First-principles data

| Compound | Space group | System | Theory | Remark | Result | expt. |
|---|---|---|---|---|---|---|
| Lu-Ni-Sn compound LuNi4Sn | No. 65 | - | DFT (PBEsol) | - | mass per unit volume 10.12 g/cc; avg. NN distance r_NN 2.498 Å; a 4.923 Å; b 8.697 Å; unit-cell parameter c 4.052 Å; average distance from the Lu site to its 18 nearest neighbors 3.096 Å | - |
| ordered Mg0.25Cd0.25Zn0.5S | No. 111 | +2% (001) biaxial strain | HSE06 hybrid DFT | - | calculated direct gap E_g,dir 3.018 eV; strain energy E_s 3.723 meV/atom; average of the two in-plane principal stresses (tension taken as positive) 1.334 GPa | - |
| Sc3C2 | R-3c | - | DFT (PBEsol) | - | near-Fermi-level density of states (DOS, window half-width ≈ 0.2 eV) 0.704 states/eV per atom; Voigt–Reuss–Hill shear modulus 65.70 GPa; polycrystalline Young's modulus (Hill) 169.3 GPa; ΔE relative to P-3m1 19.24 meV/atom; Poisson's ratio (Voigt–Reuss–Hill average) 0.289; longitudinal sound velocity v_l (polycrystalline) 7.890 km s⁻¹ | - |
| TaRh4Al5 | P4/mmm | - | HSE06 hybrid DFT | - | calculated VBM–CBM gap 0.00 eV | - |
| Y2TeS | R-3m | - | HSE06 hybrid DFT | - | lowest q = 0 optical phonon frequency ν_opt (minus sign if imaginary) 120.1 cm⁻¹ | - |
| La-Ni compound LaNi2 | No. 227 | at the lattice parameters of LaRh2 | r2SCAN meta-GGA | - | near-Fermi-level density of states (DOS, window half-width ≈ 0.2 eV) 0.571 states/eV per atom; largest atomic spin magnetic moment 0.000 μ_B | - |
| ordered Sn0.4Si0.6 | No. 8 | - | r2SCAN meta-GGA | - | mass per unit volume 4.216 g/cc; avg. NN distance r_NN 2.458 Å; a 13.71 Å; b 4.148 Å; unit-cell parameter c 10.18 Å; β (conventional cell) 118.9 ° | - |
| MnFeSi4 (manganese iron silicide) | No. 123 | - | TM | - | total magnetic moment per atom 0.10 μ_B/atom | - |
| Be2SnPbSb4 (beryllium tin lead antimonide) | No. 82 | - | rev-vdW-DF2 | - | formation energy from the elements 0.09 eV per atom | - |
| ordered Cd0.25Hg0.75Se | No. 221 | - | DFT (PBEsol) | - | volume 22.7 Å³/atom | - |
| Y2O2Te (yttrium oxytelluride) | No. 139 | pressurized to 5 GPa | DFT-LDA | - | volume 17.1 Å³/atom | - |
| In5NP3As | Imm2 | -3% uniaxial strain along [100] | r²SCAN+D3(BJ) | - | strain energy E_s 6.724 meV/atom; uniaxial stress (tension positive) -3.062 GPa | - |
| wurtzite CdTe | P63mc | +4.5% shear strain between [11-20] and [1-100] | bond-order (force field) | - | strain energy E_s 3.396 meV/atom; shear stress σ_s 0.711 GPa | - |
| Ta-Ru-Co-Cu compound TaRuCoCu | No. 216 | - | HISS | - | calculated VBM–CBM gap 0.00 eV | - |
| SrPtSb | P-6m2 | - | r2SCAN meta-GGA | doubtful: two programs disagree under PBEsol | electrical resistivity at 300 K 25.7 uOhm cm | - |
| LN-type zinc metastannate | - | (11-20) biaxial strain, ε_∥ = +3%, ε_⊥ = 0 | HSE06 hybrid DFT | - | calculated VBM–CBM gap 2.60 eV | unstrained ZnSnO3 (R3c): band gap = 3.4 eV |